Computed values

formula & symmetry & case & method & remark & result \\
\hline
monoclinic HfO2 & P21/c & S on O's site, in its lowest form at each charge & HSE & not checked against measurements & P$_{min}$ (q = +2, E$_F$ at VBM), lowest principal value of the elastic dipole tensor P$_{ij}$ (P > 0 for expansion) 5.0 eV; intermediate principal value of the elastic dipole tensor (positive = expansive) for charge state +2, Fermi level at the VBM 11.3 eV; maximum eigenvalue of the elastic dipole tensor P$_{ij}$ for q = +2 and E$_F$ = E$_{VBM}$ (positive = expansive) 18.4 eV \\
diamond cubic Si & - & Be substitutional, ground-state configuration in each charge state & HSE & the spin is unsure & lowest eigenvalue of the elastic dipole tensor in charge state 0 (positive for lattice expansion) -6.1 eV; intermediate principal elastic dipole component, charge 0 (sign convention: positive = expansive) -6.1 eV; largest principal value of the elastic dipole tensor in charge state 0 (positive for lattice expansion) 1.4 eV \\
bixbyite In$_2$O$_3$ & Ia$\bar{3}$ & oxygen divacancy, ground-state configuration in each charge state & r²SCAN & not checked against measurements & P$_{min}$ (q = +2, E$_F$ at VBM), lowest principal value of the elastic dipole tensor P$_{ij}$ (P > 0 for expansion) 0.8 eV; intermediate principal value of the elastic dipole tensor (positive = expansive) for charge state +2, Fermi level at the VBM 2.2 eV; maximum eigenvalue of the elastic dipole tensor P$_{ij}$ for q = +2 and E$_F$ = E$_{VBM}$ (positive = expansive) 6.1 eV \\
2H-AlN & - & complex of Zn substituting for Al and O substituting for N, ground-state configuration in each charge state & HSE & not checked against measurements & lowest eigenvalue of the elastic dipole tensor in charge state 0 (positive for lattice expansion) 3.3 eV; intermediate principal elastic dipole component, charge 0 (sign convention: positive = expansive) 3.4 eV; largest principal value of the elastic dipole tensor in charge state 0 (positive for lattice expansion) 4.4 eV \\
beta-Si$_3$N$_4$ & - & Sn in an interstitial position, minimum-energy geometry along the jump path & GGA-PBEsol & not checked against measurements & P$_{min}$ (q = +2, E$_F$ at VBM), lowest principal value of the elastic dipole tensor P$_{ij}$ (P > 0 for expansion) -1.2 eV; intermediate principal value of the elastic dipole tensor (positive = expansive) for charge state +2, Fermi level at the VBM 15.5 eV; maximum eigenvalue of the elastic dipole tensor P$_{ij}$ for q = +2 and E$_F$ = E$_{VBM}$ (positive = expansive) 15.5 eV \\
monoclinic Ga$_2$O$_3$ & - & Sb substituting for Ga, ground-state configuration in each charge state & DD-r2SCAN & not checked against measurements & lowest eigenvalue of the elastic dipole tensor in charge state 0 (positive for lattice expansion) 14.7 eV; intermediate principal elastic dipole component, charge 0 (sign convention: positive = expansive) 20.1 eV; largest principal value of the elastic dipole tensor in charge state 0 (positive for lattice expansion) 20.8 eV \\
ordered Hf$_{0.5}$Zr$_{0.5}$O$_2$ & Pc & complex of H in an interstitial position and C substituting for O, ordered alloy, ground-state structure in each charge state & r²SCAN & not checked against measurements & P$_{min}$ (q = +1, E$_F$ at VBM), lowest principal value of the elastic dipole tensor P$_{ij}$ (P > 0 for expansion) 3.3 eV; intermediate principal value of the elastic dipole tensor (positive = expansive) for charge state +1, Fermi level at the VBM 8.5 eV; maximum eigenvalue of the elastic dipole tensor P$_{ij}$ for q = +1 and E$_F$ = E$_{VBM}$ (positive = expansive) 15.4 eV \\
theta-Al$_2$O$_3$ & - & complex of an Al vacancy and Ga substituting for Al, minimum-energy geometry along the jump path & GGA-PBEsol & a rival form or path lies close; not checked against measurements & P$_{min}$ (q = -3, E$_F$ at VBM), lowest principal value of the elastic dipole tensor P$_{ij}$ (P > 0 for expansion) -5.6 eV; intermediate principal value of the elastic dipole tensor (positive = expansive) for charge state -3, Fermi level at the VBM 9.1 eV; maximum eigenvalue of the elastic dipole tensor P$_{ij}$ for q = -3 and E$_F$ = E$_{VBM}$ (positive = expansive) 12.2 eV \\
zinc-blende SiC & - & complex of H in an interstitial position and B substituting for C, ground-state configuration in each charge state & HSE & not checked against measurements & P$_{min}$ (q = +1, E$_F$ at VBM), lowest principal value of the elastic dipole tensor P$_{ij}$ (P > 0 for expansion) 3.9 eV; intermediate principal value of the elastic dipole tensor (positive = expansive) for charge state +1, Fermi level at the VBM 8.3 eV; maximum eigenvalue of the elastic dipole tensor P$_{ij}$ for q = +1 and E$_F$ = E$_{VBM}$ (positive = expansive) 14.1 eV \\
alpha-quartz SiO$_2$ & P3$_2$21 & Fe substituting for Si, ground-state configuration in each charge state & r²SCAN & the supercell may bias an open shell's anisotropy; not checked against measurements & P$_{min}$ (q = -1, E$_F$ at VBM), lowest principal value of the elastic dipole tensor P$_{ij}$ (P > 0 for expansion) 1.1 eV; intermediate principal value of the elastic dipole tensor (positive = expansive) for charge state -1, Fermi level at the VBM 2.1 eV; maximum eigenvalue of the elastic dipole tensor P$_{ij}$ for q = -1 and E$_F$ = E$_{VBM}$ (positive = expansive) 6.1 eV \\
wurtzite GaN & P6$_3$mc & As in an interstitial position, minimum-energy geometry along the jump path & DD-r2SCAN & a rival form or path lies close; not checked against measurements & P$_{min}$ (q = +3, E$_F$ at VBM), lowest principal value of the elastic dipole tensor P$_{ij}$ (P > 0 for expansion) 23.7 eV; intermediate principal value of the elastic dipole tensor (positive = expansive) for charge state +3, Fermi level at the VBM 28.7 eV; maximum eigenvalue of the elastic dipole tensor P$_{ij}$ for q = +3 and E$_F$ = E$_{VBM}$ (positive = expansive) 33.4 eV \\
cubic Y$_2$O$_3$ & - & oxygen divacancy, ground-state configuration in each charge state & DD-r2SCAN & the supercell may bias an open shell's anisotropy; not checked against measurements & P$_{min}$ (q = +1, E$_F$ at VBM), lowest principal value of the elastic dipole tensor P$_{ij}$ (P > 0 for expansion) -0.8 eV; intermediate principal value of the elastic dipole tensor (positive = expansive) for charge state +1, Fermi level at the VBM 2.9 eV; maximum eigenvalue of the elastic dipole tensor P$_{ij}$ for q = +1 and E$_F$ = E$_{VBM}$ (positive = expansive) 3.1 eV \\
quartz-type GeO$_2$ & - & B substituting for Ge, ground-state configuration in each charge state & DD-r2SCAN & the supercell may bias an open shell's anisotropy; not checked against measurements & lowest eigenvalue of the elastic dipole tensor in charge state 0 (positive for lattice expansion) -5.2 eV; intermediate principal elastic dipole component, charge 0 (sign convention: positive = expansive) -3.3 eV; largest principal value of the elastic dipole tensor in charge state 0 (positive for lattice expansion) 1.4 eV \\
hexagonal La$_2$O$_3$ & - & Ge substituting for La, ground-state configuration in each charge state & HSE & not checked against measurements & P$_{min}$ (q = +1, E$_F$ at VBM), lowest principal value of the elastic dipole tensor P$_{ij}$ (P > 0 for expansion) -7.0 eV; intermediate principal value of the elastic dipole tensor (positive = expansive) for charge state +1, Fermi level at the VBM -7.0 eV; maximum eigenvalue of the elastic dipole tensor P$_{ij}$ for q = +1 and E$_F$ = E$_{VBM}$ (positive = expansive) 5.3 eV \\
m-ZrO$_2$ & - & complex of H in an interstitial position and C substituting for O, ground-state configuration in each charge state & r²SCAN & not checked against measurements & P$_{min}$ (q = +3, E$_F$ at VBM), lowest principal value of the elastic dipole tensor P$_{ij}$ (P > 0 for expansion) 3.3 eV; intermediate principal value of the elastic dipole tensor (positive = expansive) for charge state +3, Fermi level at the VBM 12.1 eV; maximum eigenvalue of the elastic dipole tensor P$_{ij}$ for q = +3 and E$_F$ = E$_{VBM}$ (positive = expansive) 17.3 eV \\